ZrCoSi (Pnma) by PBE → average volume per atom 14.8 Å³/atom
S2Br2 (Aea2) by HSE06 → calculated energy gap 2.97 eV
TaNbSe (P4/nmm) by optB86b-vdW → total magnetic moment per atom 0.00 μB per atom
HgHf(BO₃)₂ (R-3) by r2SCAN → electronic part of the relative permittivity at the r²SCAN level 3.96
Al₅S₂Cl (P3m1) by r²SCAN+rVV10 → average volume per atom 21.4 Å³/atom
C4S4F6 (P-1) by r²SCAN+D4 → mass per unit volume 2.14 g/cm3
Ni₂CoAl (P4/mmm) by r2SCAN → total magnetic moment per atom 0.53 μB per atom
RhPt₃Zn₄ (P4/mmm) by r2SCAN → average volume per atom 13.9 Å³/atom